{"compound": "ceria (cerium(IV) oxide)", "system": "nickel on the cerium site (Ni_Ce)", "method": "HSE06", "remark": "less sure for a partly filled d or f shell; r2SCAN misplaces the host's 4f levels; an unsure finite-size correction; the host's gap may be too narrow; this method missed its lab check", "transition level ε(5+/6+) measured from the VBM [eV]": 0.58, "transition level ε(5+/6+) measured down from the CBM [eV]": 3.05}
{"compound": "ordered Ga₀.₇₅Al₀.₂₅P", "space_group": "P4̄3m, #215", "system": "platinum on the aluminum site (Pt_Al), chemically ordered alloy", "method": "HSE06", "most positive stable charge [e]": 1}
{"compound": "rutile stannic oxide", "space_group": "P4₂/mnm, #136", "system": "phosphorus on the oxygen site (P_O), total spin moment of 0 μB in the +7 charge state and 1 μB in the +6 charge state, with a metastable structure in the +6 charge state", "method": "r2SCAN", "remark": "it has rearranged away from the named sites; one charge is never the lowest (negative U); an unsure charge correction; this method missed its lab check", "transition level ε(6+/7+) measured from the VBM [eV]": 0.37, "transition level ε(6+/7+) measured down from the CBM [eV]": 1.41}
{"compound": "amorphous multicomponent oxide with In, Ga and Zn cations in a mole ratio of 3:1:1", "system": "O atom (bonded to 1 In, 1 Ga and 1 Zn; 2.79 Å from the defect) at an O vacancy (charge 0; the missing O was bonded to 2 In and 2 Zn; nearest metals In at 1.6 Å, In at 1.8 Å, Zn at 2.3 Å, Zn at 2.5 Å and Zn at 3.2 Å)", "method": "r2SCAN", "remark": "not checked against measurements; a learned potential made the glass; includes a lasting rearrangement of the glass; with the core hole its sign may differ", "O 1s binding energy shift in the initial-state approximation, relative to the O mean in the pristine film [eV]": 0.20, "O 1s binding energy shift in the initial-state approximation, relative to the same atom without the defect [eV]": 0.18}
{"compound": "Cu₂O(111) (clean surface)", "system": "F atom (in C2F3O2; bonded to C; one of 3 alike) of reacted CF3COOH (split into C2F3O2 (on Cu) and H (on O)), adsorption density 0.81 nm⁻²", "method": "r2SCAN ΔSCF on r2SCAN+rVV10 geometries", "remark": "not checked against measurements; another termination may be more stable; the surface is metastable, as it has a lower form; includes a rearrangement of the slab; other products may be lower", "F 1s BE shift, initial-state part (reference: F bonded to C in gas-phase CF₃COOH) [eV]": -0.59}
{"compound": "hydroxylated HfO₂(1̄11) (monoclinic) with 2.3 terminal OH, 2.3 bridging OH and 2.3 H₂O per square nanometre", "system": "reaction O-H* + SiH3(NiPr2) → O-SiH3* + HNiPr2 (first ligand exchange), lateral cell area of 1.31 nm²", "method": "rev-vdW-DF2//r2SCAN+rVV10", "remark": "not checked against measurements; the by-product is still bonded", "ΔE_rxn from the separated reactants to the adsorbed products, prior to desorption [eV]": -0.93, "product desorption energy [eV]": 0.87}
{"compound": "a single O adatom on Ag(110)", "method": "transition-state theory on r2SCAN+rVV10", "remark": "this method missed its lab check on barriers", "adatom hop rate per path along the second-easiest diffusion direction at 25 °C [s⁻¹]": 10, "adatom hop rate per path along the second-easiest diffusion direction at 100 °C [s⁻¹]": 1800, "adatom hop rate per path along the second-easiest diffusion direction at 250 °C [s⁻¹]": 640000, "adatom hop rate per path along the second-easiest diffusion direction at 400 °C [s⁻¹]": 1.7e+07}
{"compound": "Si(100)-(2×1), with one Cl on each dimer atom", "system": "Cl atom (in Cl2S, which has no bond to the surface; bonded to S; one of 2 alike) of reacted SOCl2 (split into Cl2S (with no bond to the surface) and O (on Si)), coverage 0.85 per nm²", "method": "r2SCAN+rVV10", "remark": "other products may be lower", "r(Cl-S) [Å]": 2.02, "height above the topmost non-hydrogen atom of the adsorbate-free surface [Å]": 2.0}
{"compound": "amorphous indium gallium oxide with an atomic In:Ga ratio of 1:5", "system": "O atom (bonded to 1 In and 3 Ga; to 1 In and 2 Ga without the defect; 3.06 Å from the defect) at an O vacancy (charge +2; the missing O was bonded to 3 Ga; nearest metals Ga at 1.9 Å, Ga at 2.2 Å, Ga at 2.8 Å, Ga at 3.0 Å and Ga at 3.3 Å)", "method": "r2SCAN", "remark": "not checked against measurements; a learned potential made the glass; includes a lasting rearrangement of the glass; without the cell's charged background, about 0.2 eV higher per unit of positive charge; with the core hole its sign may differ", "O 1s binding energy shift in the initial-state approximation, relative to the O mean in the pristine film [eV]": -0.30, "O 1s binding energy shift in the initial-state approximation, relative to the same atom without the defect [eV]": -0.38}
{"compound": "glassy Si₂N₂O", "system": "reaction Si-N + CH3OH → Si-OCH3 + H-N of one molecule with one Si-N bond, 3 typical bonds, averaged", "method": "r2SCAN on r2SCAN+rVV10 geometries", "remark": "barely checked against measurements; a learned potential made the glass; probably about 0.2 eV too low, to judge by coupled cluster on molecules; at some sites the attacked bond doesn't fully break; at some sites it includes the molecule's move from another atom, where it may react more easily", "barrier to reaction from the molecule's energetically most favourable state beside the bond [eV]": 1.97}
{"compound": "NH₃* + Br* → NH₂* + HBr* on Al-terminated D0₂₃-ZrAl₃(110)", "method": "rev-vdW-DF2", "remark": "this method missed its lab check", "E_a relative to separately adsorbed reactants [eV]": 1.59}
{"compound": "the gas-phase abstraction Al(CH3CH(CH3)O)(CH3)2 + F → Al(CH3CH(CH3)O)(CH2)(CH3) + HF", "method": "r2SCAN-D4//ωB97X-D3(BJ)", "remark": "the same calculation in ωB97M-V missed its lab check on activation energies; the saddle lies below the separated products", "ΔH‡ (298 K, doublet path, vs. separated reactants) [kJ/mol]": -203.1}
{"compound": "uncharged 180° domain wall in an NbOI2-type monolayer of NbOClBr (Cl and Br on alternate bridges, with the metals paired across Cl)", "system": "started within a pair of chains, two walls per 4 cells", "method": "PBEsol", "remark": "not checked against measurements; the wall may be at a saddle, and functionals differ widely", "domain wall formation energy (< 0 when stripe domains are lower in energy) [meV/Å]": 1.00, "width of the domain wall from the steepest gradient between rows [Å]": 3.1, "maximum polar displacement between domain walls normalized to the single-domain value": 1}
{"compound": "(111) surface of germanium with every outermost atom terminated by a single hydrogen atom", "system": "etch step (*Ge)Ge(OH)3 + HF(g) → *GeH + GeF(OH)3(g) (HF breaking the last Ge-Ge back bond), 1.25 nm² slab model", "method": "HSE06-D3(BJ)//r2SCAN+rVV10", "remark": "its k-points omit Γ, so the gap may be too wide", "lowest unoccupied energy level of the slab relative to vacuum after the reaction step and removal of any gaseous product [eV]": -3.05}
{"compound": "B at the coincidence boundary between Ir (111) and hexagonal wurtzite AlN (0001̄) terminated by N", "system": "solute at the most stable interstitial site, one per 0.77 nm², 4:3 coincidence cell, 30° rotation, AlN strained by 1% and 1%", "method": "r2SCAN", "remark": "not checked against measurements; an idealized interface, with no sites tried inside the AlN", "energy change on moving the solute from an interstitial site in bulk Ir to the segregation site [eV]": -1.36}
{"compound": "breaking of the In-O bond in a cluster model of In₂O₃, InCl₂(H₂O)-OIn(OH)₂(H₂O), on reaction with HCl in the aqueous phase", "system": "with 3 extra waters treated explicitly, 1 mol L⁻¹ preassembled etchant, metal first coordinates the incoming group", "method": "ωB97M-V/SMD//B3LYP-D4", "remark": "this method missed its lab check; includes the metal's uptake of water; the metal may hold too few waters; forms with a further bridge, which can be much lower, were left out", "electronic energy ΔE of the prereaction complex referenced to the free reactants [kJ/mol]": -162.4, "electronic energy of the first transition state (In-Cl bond formation) relative to the separated reactants [kJ/mol]": -152.1, "reaction intermediate electronic energy (bond not yet cleaved, incoming non-water group coordinated to the metal, zero at infinitely separated reactants) [kJ/mol]": -172.5, "ΔE_elec of the In–O bond-breaking transition state TS2 vs. separated reactants [kJ/mol]": -124.8, "electronic energy of the exit-channel complex relative to the separated-reactant asymptote [kJ/mol]": -145.1}
{"compound": "α-cristobalite SiO2(101) with 4.9 single silanols per nm²", "system": "etch step (*O)3Si(NH2) + H2O(g) → (*O)2Si(NH2)(OH) + *OH (H2O breaking the Si-O back bond), 1.63 nm² cell", "method": "transition-state theory on HSE06-D3(BJ)//r2SCAN+rVV10 with a ωB97M-V cluster correction", "remark": "r2SCAN+rVV10 missed its lab check on barriers", "common logarithm of the rate coefficient in s⁻¹ for crossing the barrier from the adsorbed state at 25 °C": -17.5, "common logarithm of the rate coefficient in s⁻¹ for crossing the barrier from the adsorbed state at 250 °C": -4.7, "common logarithm of the rate coefficient in s⁻¹ for crossing the barrier from the adsorbed state at 600 °C": 2.1}
{"compound": "SiC (carborundum)", "space_group": "P6₃mc, #186", "system": "P substituting for Si at an a-type threading edge dislocation (TED), polytype 4H, 1/3⟨11-20⟩(11̄00) slip system, ξ = [0001], minimum-energy core among those found, linear defect density of 1 per 10.1 Å", "method": "r2SCAN", "P nearest-neighbour distance at the dislocation core (q = 0) [Å]": 1.74, "q_Löwdin(P) at the dislocation core, defect charge q = 0 [e]": 0.96, "Hirshfeld-projected atomic moment of phosphorus at the dislocation core for defect charge 0 [Bohr magnetons]": 0.03, "separation between the most favourable binding site and the centre of the dislocation core in charge state 0 [Å]": 1.9, "percentage excess in Voronoi volume, in the pristine core, at its preferred site in charge state 0 [%]": 14.7}
{"compound": "CH₃CH₂O(ads) → CH₃CHO(ads) + H(ads) on the Pt(111) surface", "method": "harmonic transition-state theory on RPBE//rev-vdW-DF2", "log10 k_fwd (s⁻¹) at 200 °C": 13.0, "log10 k_fwd (s⁻¹) at 300 °C": 13.1, "log10 k_fwd (s⁻¹) at 400 °C": 13.1, "log10 of the site-normalized backward rate constant in s⁻¹ at unit coverages, 300 °C": 9.6}
{"compound": "TaSi₂ (tantalum disilicide)", "space_group": "P6₂22, #180", "system": "diffusion of interstitial boron, rate-limiting transition state for 3D diffusion, B with 1 Si and 1 Ta neighbors", "method": "r2SCAN", "remark": "rough, from a coarse k-mesh", "defect relaxation volume [Å^3]": 10.5}
{"compound": "surface reaction NH₃_ads → NH₂_ads + H_ads on Mo(321) with 7.2 × 10¹⁴ cm⁻² of preadsorbed Br", "system": "lateral cell area: 1.11 nm²", "method": "rev-vdW-DF2", "d_TS(N-H), breaking bond [Å]": 1.40, "magnitude of the TS imaginary frequency with the slab atoms held fixed [cm-1]": 1259, "net Bader charge of the adsorbate at the transition state [e]": -0.35, "ΔZPE‡ (forward) [eV]": -0.19}
{"compound": "H atom transfer from adsorbed CH₃CH(CH₃)NCHCH₃ to the Al-terminated Ni₂Al₃(101̄1) surface, leaving CH₃CH(CH₃)NCCH₃*", "method": "harmonic transition-state theory on optB88-vdW//rev-vdW-DF2", "remark": "the same calculation in rev-vdW-DF2 missed its lab check on barriers", "log10 k_fwd (s⁻¹) at 200 °C": 9.3, "log10 k_fwd (s⁻¹) at 300 °C": 10.0, "log10 k_fwd (s⁻¹) at 400 °C": 10.5, "log10 of the site-normalized backward rate constant in s⁻¹ at unit coverages, 300 °C": 9.0, "log10 of the probability of reaction per surface impingement from the gas at 300 °C": 0.0}
{"compound": "HfZrO4", "space_group": "Pc", "system": "Al on Zr's site next to Ti on Hf's site, an ordered alloy, in its lowest form at each charge", "method": "HSE06", "remark": "the supercell may bias an open shell's anisotropy; not checked against measurements", "lowest principal elastic dipole moment at charge -2 and E_F = E_v (positive sign: defect expands the lattice) [eV]": -7.3, "intermediate principal double-force moment of the defect (elastic dipole, positive = expansive), charge -2, Fermi level at the top of the valence band [eV]": -0.1, "largest eigenvalue of the defect force-dipole tensor at charge -2, with the Fermi level at the valence band edge (positive when the defect expands the lattice) [eV]": 4.7}
{"compound": "N_i near the a-HfO₂/a-InGaZn₄O₇ interface", "system": "0.6 Å into the amorphous HfO2 from interface 2, bonded to 3 O at charge +5, bonded to 1 Hf + 1 In + 1 O + 1 Zn at charge -1", "method": "r2SCAN", "remark": "one site in one model; includes a wider rearrangement of the stack; not converged with the cell's size; its depth differs with its charge; the same calculation in HSE06 missed its lab check", "effective U for charge state +4 [eV]": 0.13, "effective U for charge state +3 [eV]": 0.51, "effective U for charge state +2 [eV]": 0.41}